First-principles data

OH-terminated α-cristobalite SiO2(101) (4.9 single silanols/nm²), etch step (*CH2)2(*O)SiF + HF(g) + NH3(g) → (*CH2)(*O)SiF2 + *CH3 + NH3(g) (HF breaking the Si-C back bond, with NH3 as the proton's relay; CH2 in place of two of the site's O neighbours), 1.63 nm² cell by RPBE//r2SCAN+rVV10 (remark: r2SCAN+rVV10 missed its lab check on barriers; a higher saddle may lie on the way; the saddle covers only a later part of the step) → energy barrier from the adsorbed state 2.42 eV, TS energy relative to separated reactants 1.52 eV